First-principles data

| Crystal | System | Method | Remark | Result |
|---|---|---|---|---|
| clean Si0.25Ge0.75(001)-2×1 | band of the symmetric Ge-H stretch of GeH3 bonded to Si (one mode per cell) at the reacting site after the step GeH4(g) → GeH3* + H* (at the two atoms of one dimer (bare Si and bare Si)), cell area 2.5 nm² | DFT-PBEsol | not checked against measurements; the product may have lower forms; rough, from few k-points | infrared intensity per cell, sum of the two in-plane polarizations 98 km/mol |
| InGaZnO4 in the amorphous phase | Ga atom (bonded to 4 O; 2.70 Å from the defect) at interstitial H (charge -1; as a hydroxyl; nearest metals Zn at 2.5 Å, Zn at 2.5 Å, Ga at 2.7 Å, In at 2.9 Å and Ga at 3.0 Å) | LAK on r²SCAN geometries | such values missed their lab check; a learned potential made the glass; it may ionize in a larger cell; metals trap two of the electrons, and in HSE06 such forms are almost never as stable as charge +1 | quadrupole interaction constant C_Q of the ⁷¹Ga nucleus 10.5 MHz |